Computed values

| Compound | Space group | Case | Theory | Remark | Total magnetization of the cell [μB] | Maximum atom-resolved spin moment [μB] |
|---|---|---|---|---|---|---|
| cubic perovskite F3NiRb | - | neutral rubidium self-interstitial, 30 atoms/cell | DFT (r2SCAN) | doubtful | 0.000 | 1.688 |
| InSe3Y | P3m1, no. 156 | antimony at the selenium position (next to 1 In), substituted fraction x = 1/27 | DFT (LDA) | - | 1.063 | 0.615 |